DFT results

[DFT-r2SCAN] Hf₅Mn₆Fe₄ [I4₁/a]: largest local moment = 2.95 μ_B, net magnetization = 0.60 T, absolute value of the spin polarization at E_F = 3 %, energetic preference for ferromagnetism over the lowest-lying alternative ordering = -47 meV per magnetic atom
[r²SCAN+U] Sr₂CrMoO₆ [I4/m]: magnetic moment = 0.00 Bohr magnetons per atom
[DFT-HSE06] Tl₂GeTe₅ [P4/mbm]: calculated minimum direct energy gap = 0.20 eV; vs measured: band gap 0.17 eV (Seebeck curve shape)
[r²SCAN+U] lutetium cobaltite [P3̄m1] (remark: the magnetic order is undecided): magnetic moment = 0.00 Bohr magnetons per atom
[DFT-HSE06] CsMgBr3 [P63/mmc]: calculated minimum direct energy gap = 5.47 eV
[DFT-PBE] cesium hexachloroniobate(V) [F4̄3m]: mean atomic volume = 38.1 Å³ per atom
[DFT-r2SCAN] CaBeAs₂ [P2₁/m]: rigidity modulus = 45.3 GPa, Young's modulus = 109 GPa
[DFT-r2SCAN] LiSc₂CoSi₂ [P6̄2m] (remark: the magnetic order is undecided): magnetic moment = 0.00 Bohr magnetons per atom